First-principles data

1. Ba2GaVO6 (Pmm2): PET-OMAD-S (machine-learned potential) (remark: without LO-TO splitting) maximum zone-center phonon frequency (no LO-TO splitting) 700 cm^-1
2. HgZn3S4 (P3m1), -1.5% biaxial strain in the (0001) plane: PBE (remark: without LO-TO splitting) maximum zone-center phonon frequency (no LO-TO splitting) 327 cm^-1
3. GaInSSe (R3m, #160): MACE-MPA-0+D3(BJ) (machine-learned potential) (remark: without LO-TO splitting) maximum zone-center phonon frequency (no LO-TO splitting) 298 cm^-1
4. CrO12TaV4 (Cmmm, #65): PET-OMat-S (machine-learned potential) (remark: without LO-TO splitting) maximum zone-center phonon frequency (no LO-TO splitting) 829 cm^-1